Relaxed structures from a DFT study of the step O-H* + Ru(EtCp)2 → O-Ru(EtCp)* + EtCpH on hydroxylated α-Al2O3(0001), with 15.3 bridging OH per nm²

They can include metastable forms, forms that only their symmetry keeps from distorting, and reference structures, such as a clean host or a free molecule. Many lattices were held, and may come from another functional. Learned potentials proposed many of the starting structures, and made any amorphous part.

A slab (49 Al, 7 C, 29 H, 84 O and 1 Ru atoms), relaxed in r2SCAN+rVV10 with the first 35 atoms held:
170
Lattice="12.5758 0 0 -6.2879 10.891 0 0 0 21" pbc="T T F"
Al 0.001 0 4.75
Al 8.085 1.556 4.75
Al 3.594 3.112 4.75
Al -0.897 4.668 4.75
Al 7.187 6.224 4.75
Al 2.696 7.78 4.75
Al -1.796 9.335 4.75
O 11.002 0.59 4.887
O 1.299 1.069 4.887
O 3.871 1.453 4.887
O 6.511 2.146 4.887
O 9.383 2.625 4.887
O -0.621 3.009 4.887
O 2.019 3.702 4.887
O 4.892 4.181 4.887
O 7.464 4.565 4.887
O -2.472 5.258 4.887
O 0.401 5.737 4.887
O 2.972 6.121 4.887
O 5.612 6.814 4.887
O -4.091 7.293 4.887
O -1.519 7.677 4.887
O 1.121 8.369 4.887
O 3.994 8.848 4.887
O 6.565 9.233 4.887
O -3.37 9.925 4.887
O -0.498 10.404 4.887
O 2.074 10.789 4.887
Al 5.391 1.038 5.752
Al 0.899 2.594 5.752
Al 8.984 4.149 5.752
Al 4.492 5.705 5.752
Al 0.001 7.261 5.752
Al -4.491 8.817 5.752
Al 3.594 10.373 5.752
Al 2.694 0.52 6.028
Al 10.781 2.077 6.031
Al 6.289 3.631 6.03
Al 1.795 5.186 6.029
Al -2.694 6.74 6.028
Al 5.391 8.299 6.03
Al 0.9 9.856 6.029
O 4.28 0.066 7.033
O 6.789 0.557 7.032
O 9.601 0.932 7.028
O -0.214 1.621 7.027
O 2.299 2.112 7.021
O 5.11 2.488 7.03
O 7.867 3.176 7.03
O 10.378 3.67 7.025
O 0.614 4.047 7.028
O 3.379 4.735 7.028
O 5.887 5.225 7.027
O 8.698 5.599 7.026
O -1.12 6.294 7.023
O 1.399 6.787 7.024
O 4.207 7.155 7.029
O 6.969 7.846 7.027
O -3.093 8.337 7.027
O -0.283 8.714 7.033
O 2.479 9.402 7.032
O 4.993 9.895 7.029
O -4.772 10.266 7.026
Al 0.007 0.001 7.903
Al 8.091 1.556 7.901
Al 3.594 3.106 7.894
Al -0.906 4.669 7.912
Al 7.186 6.22 7.898
Al 2.696 7.778 7.897
Al -1.801 9.334 7.899
Al -0.01 7.273 8.345
Al 5.392 1.034 8.363
Al 0.892 2.594 8.358
Al 8.982 4.149 8.363
Al 4.49 5.704 8.358
Al -4.493 8.818 8.356
Al 3.604 10.377 8.359
O 8.37 0.121 9.21
O 11.192 0.484 9.219
O 1.121 0.964 9.209
O 3.876 1.672 9.213
O 6.695 2.027 9.223
O 9.196 2.52 9.218
O -0.62 3.236 9.203
O 2.219 3.588 9.19
O 4.7 4.079 9.225
O 7.453 4.784 9.207
O -2.287 5.137 9.217
O 0.194 5.66 9.184
O 2.963 6.337 9.215
O 5.795 6.704 9.211
O 8.29 7.182 9.204
O -1.524 7.897 9.22
O 1.307 8.251 9.227
O 3.819 8.738 9.21
O 6.572 9.463 9.21
O -3.18 9.815 9.21
O -0.673 10.288 9.228
Al 2.704 0.515 10.141
Al 10.789 2.091 10.142
Al 6.288 3.625 10.14
Al 1.745 5.169 10.075
Al -2.721 6.715 10.12
Al 5.415 8.309 10.138
Al 0.926 9.849 10.119
Al -0.014 0.041 10.474
Al 8.068 1.574 10.472
Al 3.569 3.133 10.46
Al -0.866 4.691 10.516
Al 7.147 6.24 10.467
Al 2.732 7.786 10.465
Al -1.816 9.34 10.461
O 9.608 1.106 11.322
O 2.446 2.006 11.333
O 5.101 2.662 11.324
O 0.674 4.318 11.3
O 8.677 5.747 11.3
O 4.256 7.309 11.3
O -2.972 8.226 11.327
O 5.148 9.788 11.349
O -4.762 10.445 11.316
O 6.95 0.413 11.361
H 4.822 0.598 11.407
O -0.407 1.565 11.371
H 0.322 2.215 11.404
O 7.656 3.089 11.379
O -2.018 3.559 11.375
H 8.407 3.709 11.403
O 3.155 4.682 11.379
O 6.03 5.105 11.354
H 3.899 5.316 11.415
O -1.41 6.198 11.389
O 1.628 6.68 11.422
O 6.777 7.771 11.367
H 7.544 8.371 11.38
O -0.268 8.814 11.362
O 2.286 9.307 11.358
H 3.037 9.927 11.401
O -2.204 10.856 11.38
H -0.808 6.939 11.506
H 0.836 7.226 11.537
H 7.379 0.143 12.178
H 9.772 1.396 12.22
H 2.761 1.785 12.212
H 5.265 2.931 12.229
H -1.577 3.284 12.186
H 6.434 4.823 12.18
H 8.895 5.951 12.209
H 4.366 7.496 12.233
H -2.69 7.976 12.209
H -0.161 9.229 12.223
H 5.523 9.498 12.186
H -4.597 10.703 12.223
Ru 1.617 5.054 12.974
H 4.851 4.77 13.584
H 3.603 2.582 14.118
H -0.866 4.791 14.339
H 0.874 2.679 14.371
H 5.836 3.552 14.442
C 1.124 3.725 14.508
C 4.966 4.212 14.518
C 0.204 4.835 14.499
C 2.448 4.25 14.732
C 0.971 6.028 14.716
H 0.573 7.036 14.737
C 3.694 3.426 14.815
C 2.349 5.674 14.904
H 3.16 6.354 15.123
H 5.177 4.936 15.31
H 3.764 2.977 15.815

A slab (49 Al, 7 C, 29 H, 84 O and 1 Ru atoms), relaxed in rev-vdW-DF2 with the first 35 atoms held:
170
Lattice="12.5758 0 0 -6.2879 10.891 0 0 0 21" pbc="T T F"
Al 0.001 0 4.75
Al 8.085 1.556 4.75
Al 3.594 3.112 4.75
Al -0.897 4.668 4.75
Al 7.187 6.224 4.75
Al 2.696 7.78 4.75
Al -1.796 9.335 4.75
O 11.002 0.59 4.887
O 1.299 1.069 4.887
O 3.871 1.453 4.887
O 6.511 2.146 4.887
O 9.383 2.625 4.887
O -0.621 3.009 4.887
O 2.019 3.702 4.887
O 4.892 4.181 4.887
O 7.464 4.565 4.887
O -2.472 5.258 4.887
O 0.401 5.737 4.887
O 2.972 6.121 4.887
O 5.612 6.814 4.887
O -4.091 7.293 4.887
O -1.519 7.677 4.887
O 1.121 8.369 4.887
O 3.994 8.848 4.887
O 6.565 9.233 4.887
O -3.37 9.925 4.887
O -0.498 10.404 4.887
O 2.074 10.789 4.887
Al 5.391 1.038 5.752
Al 0.899 2.594 5.752
Al 8.984 4.149 5.752
Al 4.492 5.705 5.752
Al 0.001 7.261 5.752
Al -4.491 8.817 5.752
Al 3.594 10.373 5.752
Al -2.694 6.74 6.049
Al 2.694 0.52 6.05
Al 10.781 2.077 6.052
Al 6.289 3.631 6.052
Al 1.795 5.186 6.05
Al 5.392 8.299 6.052
Al 0.9 9.855 6.05
O 9.603 0.933 7.05
O -0.216 1.621 7.049
O 2.299 2.11 7.042
O 10.379 3.668 7.047
O 0.615 4.048 7.049
O 3.377 4.735 7.05
O 5.888 5.223 7.049
O 8.7 5.6 7.047
O -1.121 6.295 7.045
O 1.4 6.785 7.045
O 4.21 7.157 7.05
O 6.968 7.847 7.049
O -3.092 8.335 7.049
O -4.77 10.268 7.048
O 4.278 0.066 7.054
O 6.79 0.554 7.053
O 5.112 2.489 7.052
O 7.865 3.176 7.052
O -0.281 8.716 7.054
O 2.477 9.402 7.054
O 4.994 9.893 7.051
Al 0.008 0.002 7.935
Al 8.091 1.555 7.932
Al 3.594 3.106 7.924
Al -0.906 4.669 7.944
Al 7.187 6.22 7.929
Al 2.697 7.778 7.927
Al -1.801 9.334 7.93
Al 5.392 1.033 8.395
Al 0.893 2.594 8.39
Al 8.981 4.149 8.395
Al 4.49 5.704 8.389
Al -0.01 7.272 8.376
Al -4.493 8.818 8.388
Al 3.605 10.376 8.391
O -0.621 3.236 9.246
O 2.219 3.59 9.232
O 7.452 4.782 9.25
O 0.195 5.659 9.228
O 8.291 7.182 9.247
O 8.37 0.119 9.253
O 11.192 0.486 9.264
O 1.123 0.964 9.253
O 3.875 1.671 9.256
O 6.696 2.027 9.266
O 9.198 2.519 9.262
O 4.703 4.079 9.269
O -2.288 5.137 9.261
O 2.964 6.336 9.258
O 5.794 6.706 9.254
O -1.525 7.895 9.265
O 1.307 8.252 9.271
O 3.823 8.738 9.254
O 6.572 9.463 9.255
O -3.18 9.816 9.253
O -0.67 10.286 9.273
Al 1.746 5.171 10.13
Al 2.705 0.516 10.196
Al 10.789 2.092 10.196
Al 6.289 3.623 10.193
Al -2.722 6.713 10.172
Al 5.417 8.31 10.193
Al 0.93 9.849 10.171
Al -0.014 0.044 10.536
Al 8.068 1.574 10.532
Al 3.568 3.135 10.519
Al 7.144 6.239 10.527
Al 2.735 7.785 10.523
Al -1.817 9.339 10.52
Al -0.867 4.692 10.578
O 6.939 0.411 11.43
O 9.612 1.09 11.388
O -0.4 1.577 11.441
O 2.435 2.008 11.4
O 5.105 2.643 11.386
O 7.661 3.095 11.449
O -2.031 3.561 11.445
O 0.679 4.304 11.369
O 3.162 4.693 11.448
O 6.017 5.104 11.422
O 8.677 5.729 11.365
O 4.261 7.292 11.367
O 6.784 7.778 11.438
O -2.987 8.228 11.393
O -0.265 8.793 11.434
O 2.293 9.313 11.428
O 5.137 9.79 11.421
O -4.759 10.432 11.384
H 4.838 0.612 11.477
H 0.339 2.236 11.469
H 8.42 3.725 11.472
H 3.914 5.337 11.485
O -1.411 6.205 11.46
O 1.617 6.681 11.488
H 7.563 8.381 11.45
H 3.054 9.94 11.472
O -2.197 10.861 11.451
H -0.806 6.959 11.573
H 0.823 7.243 11.603
H 7.383 0.132 12.249
H 9.775 1.392 12.294
H 2.76 1.787 12.287
H 5.273 2.915 12.301
H -1.581 3.277 12.26
H 6.434 4.816 12.252
H 8.897 5.95 12.281
H 4.364 7.498 12.308
H -2.694 7.972 12.282
H -0.158 9.216 12.303
H 5.529 9.49 12.258
H -4.594 10.706 12.298
Ru 1.621 5.06 13.045
H 4.892 4.717 13.703
H 3.583 2.546 14.249
H -0.883 4.833 14.41
H 0.84 2.69 14.464
H 5.839 3.483 14.609
C 1.107 3.742 14.591
C 0.196 4.867 14.57
C 4.974 4.167 14.655
C 2.441 4.254 14.82
C 0.98 6.057 14.784
H 0.591 7.077 14.801
C 3.676 3.409 14.938
C 2.357 5.686 14.981
H 3.18 6.364 15.205
H 5.184 4.905 15.445
H 3.718 2.972 15.955

A slab (49 Al, 7 C, 29 H, 84 O and 1 Ru atoms), relaxed in PBEsol with the first 35 atoms held:
170
Lattice="12.5758 0 0 -6.2879 10.891 0 0 0 21" pbc="T T F"
Al 0.001 0 4.75
Al 8.085 1.556 4.75
Al 3.594 3.112 4.75
Al -0.897 4.668 4.75
Al 7.187 6.224 4.75
Al 2.696 7.78 4.75
Al -1.796 9.335 4.75
O 11.002 0.59 4.887
O 1.299 1.069 4.887
O 3.871 1.453 4.887
O 6.511 2.146 4.887
O 9.383 2.625 4.887
O -0.621 3.009 4.887
O 2.019 3.702 4.887
O 4.892 4.181 4.887
O 7.464 4.565 4.887
O -2.472 5.258 4.887
O 0.401 5.737 4.887
O 2.972 6.121 4.887
O 5.612 6.814 4.887
O -4.091 7.293 4.887
O -1.519 7.677 4.887
O 1.121 8.369 4.887
O 3.994 8.848 4.887
O 6.565 9.233 4.887
O -3.37 9.925 4.887
O -0.498 10.404 4.887
O 2.074 10.789 4.887
Al 5.391 1.038 5.752
Al 0.899 2.594 5.752
Al 8.984 4.149 5.752
Al 4.492 5.705 5.752
Al 0.001 7.261 5.752
Al -4.491 8.817 5.752
Al 3.594 10.373 5.752
Al 2.695 0.52 6.042
Al 10.781 2.077 6.044
Al 6.289 3.631 6.043
Al 1.795 5.186 6.042
Al -2.694 6.74 6.041
Al 5.392 8.299 6.043
Al 0.901 9.855 6.041
O 4.279 0.067 7.044
O 6.788 0.554 7.043
O 9.603 0.932 7.039
O -0.215 1.623 7.039
O 2.298 2.111 7.033
O 5.112 2.488 7.042
O 7.865 3.177 7.042
O 10.378 3.668 7.037
O 0.616 4.047 7.04
O 3.378 4.736 7.041
O 5.886 5.223 7.039
O 8.7 5.599 7.037
O -1.12 6.295 7.035
O 1.398 6.785 7.036
O 4.21 7.155 7.04
O 6.968 7.847 7.039
O -3.094 8.335 7.038
O -0.28 8.715 7.043
O 2.478 9.403 7.044
O 4.993 9.894 7.041
O -4.769 10.267 7.037
Al 0.009 0.003 7.92
Al 8.091 1.555 7.917
Al 3.594 3.106 7.911
Al -0.906 4.668 7.931
Al 7.186 6.22 7.914
Al 2.697 7.779 7.912
Al -1.8 9.333 7.913
Al 5.391 1.033 8.378
Al 0.893 2.595 8.375
Al 8.981 4.149 8.378
Al 4.488 5.704 8.373
Al -0.01 7.271 8.36
Al -4.493 8.818 8.371
Al 3.606 10.377 8.374
O 8.372 0.122 9.23
O 11.193 0.486 9.244
O 1.122 0.965 9.232
O 3.875 1.674 9.235
O 6.695 2.024 9.247
O 9.196 2.519 9.24
O -0.618 3.239 9.228
O 2.219 3.59 9.217
O 4.7 4.079 9.25
O 7.451 4.784 9.228
O -2.286 5.135 9.241
O 0.193 5.659 9.212
O 2.962 6.338 9.238
O 5.795 6.704 9.234
O 8.288 7.181 9.225
O -1.525 7.897 9.241
O 1.309 8.251 9.249
O 3.822 8.738 9.232
O 6.573 9.465 9.231
O -3.179 9.815 9.232
O -0.671 10.285 9.251
Al 1.744 5.173 10.113
Al -2.725 6.713 10.142
Al 0.93 9.849 10.14
Al 2.705 0.515 10.169
Al 10.789 2.094 10.169
Al 6.287 3.623 10.166
Al 5.418 8.31 10.163
Al -0.015 0.044 10.509
Al 8.066 1.574 10.505
Al 3.567 3.137 10.494
Al 7.143 6.239 10.501
Al 2.736 7.787 10.496
Al -1.818 9.338 10.491
Al -0.867 4.697 10.556
O 8.678 5.725 11.332
O 4.264 7.289 11.332
O 6.948 0.401 11.403
H 4.838 0.616 11.435
O 9.611 1.092 11.359
O -0.401 1.578 11.409
O 2.44 2.003 11.374
H 0.342 2.236 11.428
O 5.102 2.645 11.36
O 7.66 3.098 11.416
O -2.023 3.557 11.42
H 8.419 3.732 11.425
O 0.678 4.314 11.355
O 3.157 4.697 11.421
O 6.025 5.098 11.399
H 3.905 5.351 11.449
O -1.414 6.215 11.426
O 6.784 7.78 11.406
O -2.987 8.225 11.363
H 7.57 8.381 11.406
O -0.264 8.784 11.398
O 2.294 9.316 11.396
O 5.144 9.783 11.393
H 3.059 9.944 11.428
O -4.759 10.432 11.352
O -2.197 10.861 11.418
O 1.62 6.684 11.462
H -0.809 6.978 11.509
H 0.823 7.252 11.568
H 7.437 0.09 12.186
H 2.806 1.763 12.241
H -1.533 3.249 12.205
H 6.479 4.782 12.2
H 8.909 5.96 12.241
H -2.659 7.939 12.23
H 5.577 9.454 12.199
H 9.772 1.427 12.254
H 5.263 2.954 12.266
H 4.368 7.506 12.27
H -0.153 9.225 12.257
H -4.592 10.727 12.258
Ru 1.636 5.081 13.009
H 4.916 4.681 13.625
H 3.575 2.553 14.228
H -0.851 4.91 14.391
H 0.841 2.742 14.454
C 0.232 4.929 14.536
H 5.847 3.468 14.58
C 1.124 3.793 14.561
C 4.986 4.159 14.597
C 1.036 6.108 14.721
H 0.663 7.136 14.727
C 2.465 4.286 14.767
C 3.685 3.43 14.896
C 2.408 5.72 14.903
H 3.247 6.387 15.107
H 5.201 4.926 15.361
H 3.721 3.012 15.923
